rev-vdW-DF2 run on Si/Ti-terminated (131) surface of C54-structured TiSi2 containing one Ni-on-Si point defect at a depth of 0.5 Å, cell edges a₀ < b₀ < c₀, Ni sits off the site in the optimized structure (remark: this method missed its lab check on pure metals; metastable, as a structure with a displaced host atom lies lower) finished: energy of substituting an atom from ferromagnetic solid nickel for silicon, with the removed atom going to solid silicon = 0.41 eV, ΔE_seg (this site minus the equivalent site at 4.6 Å depth) = -0.72 eV
ωB97M-V with measured sublimation enthalpies and rev-vdW-DF2's formation energy of the solid run on the reaction MoBr4(g) + 12 SiHCl3(g) → MoSi2(s) + 4 SiBrCl3(g) + 6 SiCl4(g) + 6 H2(g) (remark: this method missed its lab check) finished: enthalpy of reaction at 298 K = -4.53 eV
DFT (r2SCAN) run on ferroelectric orthorhombic HfO2, silicon-silicon pair (SiHf–SiHf), charge -2, C1 symmetry, local vibrational mode: the 7th highest of 7 (remark: its lab check passed, but had no case like this; may lie within the host's longitudinal optical band) finished: isotopic shift of the harmonic frequency on replacing both ²⁸Si atoms of the defect with ³⁰Si = -4.4 cm^-1
rev-vdW-DF2 run on reaction MoH2(EtCp)2* → MoH2(cyclo[C(CH2CH2)CHCHCHCH])(EtCp)* + H* on Mo(110) precovered with 1.7 (EtCp) per nm², cell cross-section 1.75 nm^2 (remark: this method missed its lab check on clean surfaces' barriers) finished: E_TS − E(gas-phase reactant) = -2.74 eV, coverage-induced shift of the transition-state energy from its clean-surface value, both relative to the gas phase = 1.32 eV
rev-vdW-DF2 run on CH2OH on PF3-precovered Ru(0001) (2.9 PF3/nm²), cell cross-section 1.02 nm^2 (remark: this method missed its lab check on clean surfaces) finished: formation energy w.r.t. CH4(g) + H2O(g) + H2(g) = 0.69 eV, change in adsorption energy relative to the clean surface (positive = weaker binding) = -0.09 eV
G0W0@ωB97X-D3(BJ)//ωB97X-D3(BJ) run on gaseous furan finished: ionisation energy of occupied level 7, counted from the highest, degenerate levels grouped = 15.5 eV, ionisation energy of occupied level 8, counted from the highest, degenerate levels grouped = 18.3 eV, ionisation energy of occupied level 9, counted from the highest, degenerate levels grouped = 19.1 eV, ionisation energy of occupied level 10, counted from the highest, degenerate levels grouped = 19.8 eV
rev-vdW-DF2 run on Al(CH3)2Cp adsorbed on Al-terminated D023-ZrAl3(110) (remark: some starts fell apart, so it may be short-lived) finished: ΔZPVE on adsorption = 0 eV, q_ads (Bader) = -1.17 e, adsorption-induced work function shift Δφ for a surface area of 1.47 nm² per adsorbate = -0.50 eV, largest harmonic frequency of the adsorbed species = 3125 cm^-1
DFT-PBEsol run on tetragonal P42/nmc Hf0.5Zr0.5O2 with Al and P substituting 6.25% and 6.25% of the cations, respectively, 0 GPa, Hf14Zr14Al2P2O64 quasirandom supercell, single configuration (remark: not checked against measurements; the tetragonal cell is distorted, and is tetragonal only on average) finished: short lattice constant of the pseudocubic cell = 5.028 Å, second-longest pseudocubic lattice parameter = 5.059 Å, pseudocubic long-axis length = 5.187 Å
r2SCAN+rVV10 run on hydroxylated alpha-Al2O3 (0001) carrying 15.3 × 10¹⁴ bridging OH/cm², band of the skeletal bend at C bonded to O and Ru (mixed with the skeletal bend at Ru bonded to six C and O; the highest in wavenumber of 3 such; one mode per cell) at the reacting site after the step Ru(dmbd)(CO)3 → Ru(dmbd)(CO)2* + CO (dmbd = 2,3-dimethylbutadiene), supercell cross-section 1.4 nm² (remark: the product may have lower forms) finished: portion of the band attributable to the stated motion = 39 %
r2SCAN-D4/SMD//B3LYP-D4 run on reaction in which H2SO5 oxidizes the Si-Si bond of the silicon model cluster SiHF2-SiH3 in water, 3 more explicit waters, c(etchant) = 1 mol/L, etchant preassembled, oxidation in multiple steps (remark: this method missed its lab check; in ωB97M-V/SMD it lies below a neighboring minimum, so is no barrier from that side) finished: Gibbs energy of activation for TS1 measured from the separated reactants (Si-O formation and H transfer, 25 °C) = 35.2 kJ mol⁻¹
hybrid DFT (HSE06) run on 4H-CSi [P63mc, no. 186], titanium-nitrogen pair (Ti_Si–N_i), 4H polytype, charge +2, spin 1/2, on the quasi-cubic site of Si, about Cs symmetry, nucleus: Si with 4 C at 1.84 to 1.90 Å, 2.69 Å from the atom with the most spin, mean of 2 alike (remark: the isotropic part lacks core polarization) finished: eigenvalue of A(²⁹Si) closest to zero = -43.2 MHz, intermediate-magnitude principal value of the ²⁹Si hyperfine tensor = -43.7 MHz, largest-magnitude principal value of the ²⁹Si hyperfine tensor = -85.9 MHz
rev-vdW-DF2 run on N at a subsurface interstitial site of FM Ni(111), weakest-bound N at 4.2 atoms/nm² (2/cell), most stable subsurface site at depth ≤ 2.15 Å, others still adsorbed (remark: this method missed its lab check on pure metals) finished: energy relative to the adsorbed state N* = 0.50 eV